Simulation summary

| compound | case | method | remark | total electron-impact ionization cross section at 70 eV [Å²] | total electron-impact ionization cross section at 100 eV [Å²] | total electron-impact ionization cross section at 200 eV [Å²] | total electron-impact ionization cross section at 500 eV [Å²] | total electron-impact ionization cross section at 1000 eV [Å²] |
|---|---|---|---|---|---|---|---|---|
| gaseous PH2(OiPr) | name: isopropoxyphosphine | binary-encounter-Bethe (BEB) theory on Hartree-Fock orbitals with an ωB97M-V threshold | not checked against measurements | 13.0 | 12.7 | 10.2 | 5.97 | 3.62 |
| gaseous In(O2CH) | name: (formato)indium | binary-encounter-Bethe (BEB) theory on Hartree-Fock orbitals with an ωB97M-V threshold | not checked against measurements | 8.22 | 8.35 | 7.18 | 4.56 | 2.86 |
| gaseous Si(OH)2 | name: dihydroxosilicon | binary-encounter-Bethe (BEB) theory on Hartree-Fock orbitals with an ωB97M-V threshold | not checked against measurements | 6.32 | 6.28 | 5.15 | 3.12 | 1.91 |
| gaseous Se(OH)2 | name: dihydroxoselenium | binary-encounter-Bethe (BEB) theory on Hartree-Fock orbitals with an ωB97M-V threshold | not checked against measurements | 7.14 | 7.08 | 5.80 | 3.49 | 2.14 |
| gaseous SeMe2 | name: dimethylselenium | binary-encounter-Bethe (BEB) theory on Hartree-Fock orbitals with an ωB97M-V threshold | not checked against measurements | 10.4 | 9.84 | 7.48 | 4.24 | 2.54 |
| gaseous AlH2(NHMe) | name: dihydrido(methylamido)aluminium | binary-encounter-Bethe (BEB) theory on Hartree-Fock orbitals with an ωB97M-V threshold | not checked against measurements | 9.05 | 8.64 | 6.66 | 3.82 | 2.29 |
| gaseous TiF2(NH2) | name: amidodifluorotitanium | binary-encounter-Bethe (BEB) theory on Hartree-Fock orbitals with an ωB97M-V threshold | not checked against measurements; Hartree-Fock's electronic state may differ from DFT's | 7.15 | 7.45 | 6.58 | 4.24 | 2.67 |
| gaseous WBr3 | name: tungsten tribromide | binary-encounter-Bethe (BEB) theory on Hartree-Fock orbitals with an ωB97M-V threshold | not checked against measurements; Hartree-Fock's electronic state may differ from DFT's | 16.2 | 15.2 | 11.6 | 6.58 | 3.94 |
| gaseous CH3CF=CH2 | name: 2-fluoropropene | binary-encounter-Bethe (BEB) theory on Hartree-Fock orbitals with an ωB97M-V threshold | not checked against measurements | 7.64 | 7.70 | 6.41 | 3.90 | 2.41 |
| gaseous GaFBr | name: bromofluorogallium | binary-encounter-Bethe (BEB) theory on Hartree-Fock orbitals with an ωB97M-V threshold | not checked against measurements | 7.42 | 7.28 | 5.99 | 3.75 | 2.37 |
| gaseous SiCl2(OEt) | name: dichloro(ethoxo)silicon | binary-encounter-Bethe (BEB) theory on Hartree-Fock orbitals with an ωB97M-V threshold | not checked against measurements | 15.0 | 14.7 | 11.7 | 6.84 | 4.14 |
| gaseous Cu(OAc)2 | name: bis(acetato)copper | binary-encounter-Bethe (BEB) theory on Hartree-Fock orbitals with an ωB97M-V threshold | not checked against measurements; its ionization threshold is unsure; Hartree-Fock's electronic state may differ from DFT's | 14.9 | 15.4 | 13.6 | 8.75 | 5.54 |
| gaseous PI | name: phosphorus monoiodide | binary-encounter-Bethe (BEB) theory on Hartree-Fock orbitals with an ωB97M-V threshold | not checked against measurements | 8.96 | 8.13 | 5.83 | 3.17 | 1.86 |
| gaseous GaH2(OSiMe3) | name: dihydrido(trimethylsiloxo)gallium | binary-encounter-Bethe (BEB) theory on Hartree-Fock orbitals with an ωB97M-V threshold | not checked against measurements | 16.9 | 16.5 | 13.2 | 7.90 | 4.87 |
| gaseous BBr3(SMe2) | name: tribromo(dimethyl sulfide)boron | binary-encounter-Bethe (BEB) theory on Hartree-Fock orbitals with an ωB97M-V threshold | not checked against measurements | 22.5 | 21.3 | 16.2 | 9.15 | 5.46 |
| gaseous SeMeBr | name: bromo(methyl)selenium | binary-encounter-Bethe (BEB) theory on Hartree-Fock orbitals with an ωB97M-V threshold | not checked against measurements | 11.1 | 10.4 | 7.82 | 4.39 | 2.61 |
| gaseous Hf(tBu)Cl3 | name: (tert-butyl)trichlorohafnium | binary-encounter-Bethe (BEB) theory on Hartree-Fock orbitals with an ωB97M-V threshold | not checked against measurements; Hartree-Fock's electronic state may differ from DFT's | 22.9 | 22.2 | 17.5 | 10.2 | 6.14 |
| gaseous PH2(OSiMe3) | name: (trimethylsiloxy)phosphine | binary-encounter-Bethe (BEB) theory on Hartree-Fock orbitals with an ωB97M-V threshold | not checked against measurements | 16.7 | 16.2 | 12.7 | 7.40 | 4.46 |
| gaseous ZnMe(CH2tBu) | name: methyl(neopentyl)zinc | binary-encounter-Bethe (BEB) theory on Hartree-Fock orbitals with an ωB97M-V threshold | not checked against measurements | 19.1 | 18.7 | 15.1 | 9.13 | 5.64 |
| gaseous Ti(NH2)3(NMe2) | name: triamido(dimethylamido)titanium | binary-encounter-Bethe (BEB) theory on Hartree-Fock orbitals with an ωB97M-V threshold | not checked against measurements; Hartree-Fock's electronic state may differ from DFT's | 19.1 | 18.8 | 15.2 | 9.05 | 5.52 |
| gaseous AlH3(NHMe2) | name: (dimethylamine)trihydridoaluminium | binary-encounter-Bethe (BEB) theory on Hartree-Fock orbitals with an ωB97M-V threshold | not checked against measurements | 12.2 | 11.6 | 8.95 | 5.13 | 3.08 |
| gaseous InOCl | name: chlorooxoindium | binary-encounter-Bethe (BEB) theory on Hartree-Fock orbitals with an ωB97M-V threshold | not checked against measurements | 8.82 | 8.73 | 7.23 | 4.46 | 2.77 |
| gaseous SnH3(OiPr) | name: trihydrido(isopropoxo)tin | binary-encounter-Bethe (BEB) theory on Hartree-Fock orbitals with an ωB97M-V threshold | not checked against measurements | 14.3 | 13.8 | 10.9 | 6.37 | 3.85 |
| gaseous Hf(NH2)3(NMe2) | name: triamido(dimethylamido)hafnium | binary-encounter-Bethe (BEB) theory on Hartree-Fock orbitals with an ωB97M-V threshold | not checked against measurements; Hartree-Fock's electronic state may differ from DFT's | 19.9 | 19.5 | 15.6 | 9.26 | 5.63 |
| gaseous ScCl2I | name: dichloroiodoscandium | binary-encounter-Bethe (BEB) theory on Hartree-Fock orbitals with an ωB97M-V threshold | not checked against measurements; Hartree-Fock's electronic state may differ from DFT's | 14.2 | 13.4 | 10.1 | 5.76 | 3.45 |
| gaseous GaMe3(OH2) | name: aquatrimethylgallium | binary-encounter-Bethe (BEB) theory on Hartree-Fock orbitals with an ωB97M-V threshold | not checked against measurements | 14.6 | 14.3 | 11.5 | 6.95 | 4.31 |
| gaseous AlH | name: aluminium monohydride | binary-encounter-Bethe (BEB) theory on Hartree-Fock orbitals with an ωB97M-V threshold | not checked against measurements | 4.54 | 3.96 | 2.69 | 1.41 | 0.815 |
| gaseous ReF2 | name: rhenium difluoride | binary-encounter-Bethe (BEB) theory on Hartree-Fock orbitals with an ωB97M-V threshold | not checked against measurements; Hartree-Fock's electronic state may differ from DFT's | 6.43 | 6.65 | 5.86 | 3.76 | 2.37 |
| gaseous TeEtF | name: ethylfluorotellurium | binary-encounter-Bethe (BEB) theory on Hartree-Fock orbitals with an ωB97M-V threshold | not checked against measurements | 10.9 | 10.5 | 8.34 | 4.90 | 2.97 |
| gaseous GeMeBr | name: bromo(methyl)germanium | binary-encounter-Bethe (BEB) theory on Hartree-Fock orbitals with an ωB97M-V threshold | not checked against measurements | 10.8 | 10.0 | 7.45 | 4.15 | 2.47 |
| gaseous Se(NHMe)2 | name: bis(methylamido)selenium | binary-encounter-Bethe (BEB) theory on Hartree-Fock orbitals with an ωB97M-V threshold | not checked against measurements | 14.1 | 13.7 | 10.8 | 6.27 | 3.79 |
| gaseous SnH2(OH) | name: dihydrido(hydroxo)tin | binary-encounter-Bethe (BEB) theory on Hartree-Fock orbitals with an ωB97M-V threshold | not checked against measurements | 6.44 | 6.15 | 4.77 | 2.76 | 1.66 |